crystal, case, method, remark, result
a-SiO2 terminated by OH at an areal density of 4.1 nm⁻², "band of the O-H stretch of weakly hydrogen-bonded OH bonded to Hf and Si (one mode per cell) at the reacting site after the step O-H* + O-Hf(OMe)3* → (O)2Hf(OMe)2* + MeOH (earlier: Hf(OMe)4 monomer binds at O-H and loses OMe as MeOH), 1.5 nm² per periodic cell", DFT (PBEsol), "one small patch, and a learned potential made the glass; the product may have lower forms", mean length of the stretching bonds 0.980 Å
bare Ru(0001), "band of the symmetric C-H stretch of CH2 bonded to C and three Ru (one mode per cell) at the reacting site before the step ZnEt* → Zn* + Et* (earlier: ZnEt2 dissociates at its bond to Et), 1.0 nm² cell", rev-vdW-DF2, -, mean length of the stretching bonds 1.164 Å
hydroxylated α-Al2O3(0001) surface with 15.3 bridging OH groups per nm², "band of the O-H stretch of hydrogen-bonded OH bonded to two Al (the lower in wavenumber of 2 such; one mode per cell) at the reacting site before the step O-H* + O-HfCl3* → (O)2HfCl2* + HCl (earlier: HfCl4 binds at O-H and loses Cl as HCl), 1.4 nm² per periodic cell", DFT (PBEsol), -, mean length of the stretching bonds 0.988 Å
β-Si3N4(0001) with OH and NH coverages of 6.0 and 6.0 nm⁻², "band of the antisymmetric Si-C stretch of CH3 bonded to Si (mixed with the rock of CH3 bonded to Si; one mode per cell) at the reacting site after the step O-H* + SiMe3(NMe2) → O-SiMe3* + HNMe2, 1.5 nm² per periodic cell", DFT (PBEsol), the product may have lower forms, mean length of the stretching bonds 1.864 Å
bare (-111) surface of monoclinic HfO2, "band of the antisymmetric Hf-O stretch of O bonded to three Hf and Mo (mixed with the Hf-F stretch of F bonded to Hf and Mo; one mode per cell) at the reacting site after the step MoF6 → MoF5* + F*, 1.3 nm² per periodic cell", r2SCAN+rVV10, "other bonds also changed, which the equation doesn't show; the product may have lower forms", mean length of the stretching bonds 2.265 Å; Cartesian force constant between the bond's two atoms (along the bond) 0.9 eV/Å²
(2×1)-reconstructed Si(100) surface with each dimer capped by one OH and one H and all OH on the same side of the row, "band of the Si-O stretch of O bonded to Mo and Si (mixed with the symmetric Mo-O stretch of O bonded to Mo and Si; the higher in wavenumber of 2 such; one mode per cell) at the reacting site after the step O-H* + O-MoO2Cl* → (O)2MoO2* + HCl (earlier: MoO2Cl2 binds at O-H and loses Cl as HCl), 1.2 nm² per periodic cell", rev-vdW-DF2, the product may have lower forms, mean length of the stretching bonds 1.704 Å